Simulation summary

Na2Ba6PN (P-3m1) / r2SCAN / crystal density 3.093 g/cm3 / mean nearest-neighbour distance 3.122 Å / cell length a 8.668 Å / c lattice constant 7.548 Å / average nearest-neighbor distance around N (CN = 6) 2.779 Å / average nearest-neighbor distance around P (CN = 6) 3.072 Å
FeTi2O5 (P-1), F substituting for O (next to 2 Fe and 2 Ti), 1 in 20 / r2SCAN / cell length a 5.123 Å / length of lattice vector b 5.700 Å / c lattice constant 7.096 Å / mean dopant–neighbour distance over the 4 closest atoms 2.230 Å / relative change in mean atomic volume 1.005 %
LaCoGe₂Si (Fmm2, no. 42) / MACE-MPA-0 (machine-learned potential) / K0 108 GPa
MgCoCuO4 (Imma), neutral O vacancy (4-fold site), 28-atom cell / HSE06 / theoretical widest band gap in the vicinity of the Fermi level 1.029 eV / theoretical HOMO-LUMO energy gap ΔEHL 1.029 eV / total magnetic moment per cell 8 Bohr magnetons / maximum spin magnetic moment on a single atom 1.724 Bohr magnetons
Mg₂Zn₂S₃Se (P4/mmm, no. 123) / rMS-RPBEl / near-Fermi-level density of states (DOS, window half-width ≈ 0.4 eV) 0.132 states/eV per atom
Sc₆In₂N (Fm-3m, no. 225), (111) surface plane, 10.3 Å thick / HSE06 / electron work function 3.94 eV
A-La₂O₃ / TASK / theoretical widest band gap in the vicinity of the Fermi level 5.166 eV / theoretical HOMO-LUMO energy gap ΔEHL 5.166 eV [experimental value: band gap 6.0 eV (approximate)]
ScPd₂Ag (P4/mmm, no. 123) / HSE06 (remark: doubtful: the average over energy may be far from the value at the Fermi level itself, and can even change the other way) / near-Fermi-level density of states (DOS, window half-width ≈ 0.4 eV) 0.279 states/eV per atom
ordered In₀.₄Al₀.₆As (Cm, no. 8) / r2SCAN+rVV10 / volume 24.7 A^3/atom
TiCr2 (Fd-3m), Hf substituting for Ti, 1 in 8 / optB88-vdW+SOC / near-Fermi-level density of states (DOS, window half-width ≈ 0.4 eV) 0.742 states/eV per atom
UCuGe (P-6m2, no. 187), (11-20) surface plane, 4.1 Å thick / HSE06 / near-Fermi-level density of states (DOS, window half-width ≈ 0.2 eV) 0.638 states/eV per atom / spin polarization near the Fermi level 18.94 % / maximum spin magnetic moment on a single atom 2.587 Bohr magnetons
YNiF₅ (C2/c, no. 15), (100) surface plane, 8.1 Å thick / LDA+U (remark: not the ground state) / net spin moment 0.29 μB per atom
Ag₂RhCl₆ (R-3, no. 148) / rMS-RPBEl / near-Fermi-level density of states (DOS, window half-width ≈ 0.4 eV) 0.906 states/eV per atom
BaAg₂Sb₂ (Cmme, no. 67), Sr replacing Ba, 1 in every 6 substituted / r2SCAN+SOC / near-Fermi-level density of states (DOS, window half-width ≈ 0.4 eV) 0.290 states/eV per atom
W₂Ir₉Pt (P4/mmm, no. 123), neutral antisite Ir on the Pt sublattice, 48-site supercell / HISS / near-Fermi-level density of states (DOS, window half-width ≈ 0.4 eV) 0.407 states/eV per atom
Ti₂TaMn (P4/mmm, no. 123) / MACE-MPA-0 (machine-learned potential) / Voigt–Reuss–Hill shear modulus 34.47 GPa / Young's modulus E in the Hill approximation 97.11 GPa / elastic stiffness c11 264.0 GPa / elastic stiffness c12 120.8 GPa / elastic stiffness c13 147.1 GPa / elastic stiffness c33 231.5 GPa
Ba₂AuCu (Fm-3m, no. 225), (110) surface plane, 5.5 Å thick / HSE06 / theoretical bandgap 0.00 eV
Sr₂In₂Al (C2/m, no. 12), (100) surface plane, 10.4 Å thick / HSE06 / theoretical bandgap 0.00 eV
Ti₂W (P2₁/m, no. 11), (010) surface plane, 6.7 Å thick / HSE06 / near-Fermi-level density of states (DOS, window half-width ≈ 0.2 eV) 0.947 states/eV per atom
Sc₄ZnS₂ (Cmcm, no. 63), neutral missing Sc atom (next to 2 S and 2 Zn), 28 atoms per supercell, pure elements as reference / r2SCAN / formation enthalpy 2.65 eV
Zn5SSe3Te (Cm), neutral Te-on-Se antisite (site 2 of 3), 30-atom cell / PBE0-1/3 / theoretical widest band gap in the vicinity of the Fermi level 2.679 eV / theoretical HOMO-LUMO energy gap ΔEHL 2.679 eV
Ca2HfO4 (Pbam) / HISS / theoretical Eg^dir 6.305 eV
Na₂CdBr₄ (Cmmm, no. 65), Pb replacing Na, 1 in every 8 substituted / HSE06 (remark: doubtful: it includes the strain energy of another functional's geometry) / substitution energy E_sub 3.84 eV
Sb₂SSeTe (C2/m, no. 12) / rVV10 / K0 36 GPa